DFT results

compound & symmetry & case & functional & mean outward shift of the defect site's first shell of neighbours [Å] & largest shift of a host atom [Å] \\
\hline
lithium peroxide & P-62m, #189 & neutral V_O defect (site 1 of 2), cell size N_atoms = 36 & DFT (PBEsol) & -0.053 & 0.397 \\
Zn2Co3O8 & P63mc, #186 & neutral Zn_Co defect, cell size N_atoms = 26 & r2SCAN meta-GGA & 0.120 & 0.179 \\